Computed values

Ruddlesden-Popper Sr2MoO4, +3.6% shear strain between [110] and [001] by PBEsol+DMFT → largest local d moment surviving at long times in the paramagnet 0.838 μ_B, max. d-shell μ_inst 1.846 μ_B, QP mass enhancement 1.988
Nb3V [Cmcm], -3% uniaxial strain along [001] by BEEF-vdW → D(E) averaged from about 0.2 eV below to about 0.2 eV above EF 1.589 states/eV per atom, energy relative to the unstrained structure 7.652 meV per atom, uniaxial stress (+ tensile, − compressive) -4.157 GPa
Hf2Co3Ni4 [#12] by SevenNet-l3i5 (machine-learned potential) → E_f -0.42 eV atom⁻¹
HfIr8 [#139] by r2SCAN meta-GGA → mean atomic volume 14.8 Å³ per atom